Computed values

compound & system & functional & remark & result \\
\hline
p(2×2)-O/Ir(111) (0.25 ML, fcc hollow) & surface O atom (bonded to 3 Ir, and to Si of the adsorbate; 0.2 Å above the adsorbate-free surface's top heavy atom) beside reacted SiMe3Cl (split into C3H9Si (on O) and Cl (on Ir)), coverage 0.98 per nm² & r2SCAN on r2SCAN+rVV10 geometries & other products may be lower & ground-state QTAIM charge of O -1.23 e; final-state partial charge on O from Bader analysis, including the charge of the core hole -0.85 e \\
baddeleyite-type HfO2 & interstitial cobalt, net spin 1 μB at charge +2 and 2 μB at charge +1 & DFT (r2SCAN) & - & generalized coordinate change ΔQ, charge states +2/+1 2.09 amu^½ Å; max. atomic displacement, +2/+1 0.14 Å \\